Calculated properties

- monoclinic NbAl<sub>31</sub>Bi<sub>16</sub>Sb<sub>16</sub> (space group C2): r2SCAN+rVV10 bulk modulus 52 GPa
- tetragonal USbAs (space group P4/nmm): r2SCAN+rVV10 bulk modulus 82 GPa
- KLiO (space group P4/nmm): r2SCAN+rVV10 bulk modulus 50 GPa
- tetragonal CaRhBi<sub>2</sub> (space group P4/nmm): r2SCAN+rVV10 bulk modulus 54 GPa